According to HSE12s, B2 TiRu (Pm3̄m) has a density of states within about 0.4 eV of the Fermi level of 0.159 states/eV per atom.
According to GGA-PBEsol, a neutral Pd-on-Ge antisite in palladium germanide (Pd₂Ge) (I4/mmm) (24-atom simulation cell) has a density of states within about 0.4 eV of the Fermi level of 0.373 states/eV per atom.
According to HSE06 hybrid DFT, a neutral Ir vacancy in intermetallic ZrIrGa₅ (P4/mmm) (28-atom simulation cell) has a density of states within about 0.4 eV of the Fermi level of 0.291 states/eV per atom.
According to GGA-PBEsol, a Bi-for-Sn substitution (site 2 of 2) in cadmium tin selenide (CdSn₃Se₄) (P4/mmm) (1-in-12 replacement) has a density of states within about 0.4 eV of the Fermi level of 0.186 states/eV per atom.